DFT results

- ordered K1.5Li1.5P (#156): r²SCAN elastic shear modulus 11 GPa, E 27 GPa
- ScTi2N (#65): r2SCAN+DMFT at 600 K with a fixed double counting, paramagnetic paramagnetic DMFT band gap 0.0 eV, DMFT mass enhancement 1/Z 1.10, electronic specific heat coefficient γ per formula unit from dynamical mean-field theory 9.4 mJ/(mol K²), largest equal-time local moment along one axis in DMFT 1.56 μB, largest long-lived local moment along one axis in paramagnetic DMFT 0.10 μB